DFT results

Au3La3As2PH3 [R3] was studied in HSE (remark: doubtful: it includes the strain energy of another functional's geometry), where its ΔE_mix vs. P3m1 LaAuAsH and P3m1 LaAuPH equals -2.023 meV/atom.